Simulation summary

With DFT (r2SCAN), we obtain for NiRh3B2 (C2/m) a number of electrons in occupied 3d states per Ni atom of 8.8, an EF-referenced center of mass of the occupied Ni 3d partial DOS of -2.11 eV, a number of electrons in occupied 4d states per Rh atom of 8.2, an EF-referenced center of mass of the occupied Rh 4d partial DOS of -2.89 eV, a number of electrons in occupied 2p states per B atom of 2.4 and an EF-referenced center of mass of the occupied B 2p partial DOS of -4.50 eV.
Calculations on CoBe3 (I4/mmm) with DFT (r2SCAN) yield a number of electrons in occupied 3d states per Co atom of 7.8 and an EF-referenced center of mass of the occupied Co 3d partial DOS of -2.63 eV.